First-principles data

- NaBiSe2 (space group #166): DFT-PBEsol (remark: doubtful) average electronic part of the relative permittivity 10.71, directionally averaged long-wavelength refractive index 3.272
- Cd2MnI5Cl (space group Cm), -3% uniaxial strain along [100]: rVV10 maximum site-projected spin moment 4.374 μ_B, energy difference ΔE with respect to the unstrained lattice 3.382 meV atom⁻¹, uniaxial stress (tension positive) -1.055 GPa
- ZnAs2Te (space group R3m): rev-vdW-DF2 ΔEf -0.07 eV per atom
- Si4Ge3Sn (space group #8): DFT-PBEsol mean atomic volume 23.3 A^3/atom
- Nb2RhNiCu2Al2 (space group #115): DFT (r2SCAN) mean atomic volume 14.0 A^3/atom
- Ba3SrAu2O4Br2 (space group #8): SevenNet-l3i5 (machine-learned potential) (remark: without LO-TO splitting) highest phonon wavenumber at q = 0 (without LO–TO splitting) 534 1/cm
- LaScN2 (space group Cmmm), on the lattice of YScN2: hybrid DFT (HSE06) DOS near EF (about ±0.4 eV) 0.063 states/eV per atom
- La2ZnAl3 (space group #166): DFT (r2SCAN) ΔEf -0.51 eV per atom